Computed values

At the r²SCAN level, TiMoN (space group Imma) shows an electronic density of states near the Fermi level (within about 0.2 eV) of 0.576 states/eV per atom. At the PBEsol level, TaPbS2 (space group P63/mmc) shows an electronic density of states near the Fermi level (within about 0.4 eV) of 0.326 states/eV per atom. According to PBEsol, Al2Cu (space group Pmmm) has an a-axis lattice constant of 2.656 Å, a unit-cell parameter b of 3.628 Å, a lattice parameter c of 8.919 Å, a density ρ of 4.542 g/cm^3, a nearest-neighbor distance averaged over all atoms of 2.644 Å and a shortest interatomic contact of 2.641 Å. Measurements on Al2Cu (C16, I4/mcm) find a density of 4.357 g/cm³. According to PBEsol, a neutral Co-on-Mn antisite in MnCoB2 (space group I-4m2) (32-atom cell) has an electronic density of states near the Fermi level (within about 0.4 eV) of 0.603 states/eV per atom, a DOS spin polarization near EF of 11.26 %, a total spin moment per cell of 12.2 μB and a maximum spin magnetic moment on a single atom of 1.598 μB.